1. rhombohedral Si7C3 [R3m], +1.5% biaxial strain in the (0001) plane: BLYP density of states N(E) averaged over approximately EF ± 0.2 eV 0.123 states/eV per atom, mean in-plane stress σ∥ (positive = tensile) 2.575 GPa
2. monoclinic NiFe [C2/m], +1.6% uniaxial strain along [001]: WC density of states N(E) averaged over approximately EF ± 0.2 eV 0.889 states/eV per atom, mean Fermi velocity ⟨vF⟩ 3.006 10⁵ m/s, degree of spin polarisation around EF -60.43 %, largest local spin magnetic moment μ_spin 2.637 Bohr magnetons [experiment: unstrained Fe0.5Ni0.5 (alloy, Fm-3m): ordered moment 2.6 μB (for Fe, neutron diffraction and magnetometry)]
3. purple plague (AuAl2) [Fm-3m]: LAK density of states N(E) averaged over approximately EF ± 0.2 eV 0.292 states/eV per atom, mean Fermi velocity ⟨vF⟩ 11.33 10⁵ m/s
4. rhombohedral NaTiNBr [R3m], +3% biaxial strain in the (0001) plane: optB86b-vdW (remark: doubtful) density of states N(E) averaged over approximately EF ± 0.2 eV 0.341 states/eV per atom, degree of spin polarisation around EF 93.58 %